Simulation summary

CdTe [F-43m], in biaxial tension in (110), equal strains in the plane, free along its normal / r2SCAN (remark: not checked against measurements; in r2SCAN an instability sets in before the peak) / ideal biaxial strength (first maximum of the true stress): 6.46 GPa / biaxial engineering strain ε_peak corresponding to the peak stress: 16 % / ideal biaxial strength normalised to the biaxial modulus (σ_max/M): 0.098
GeTe [#160], polar rhombohedral structure, in biaxial tension in (11-20), equal strains in the plane, free along its normal / RPBE (remark: not checked against measurements; in r2SCAN an instability sets in before the peak) / ideal biaxial strength (first maximum of the true stress): 2.53 GPa / biaxial engineering strain ε_peak corresponding to the peak stress: 11 %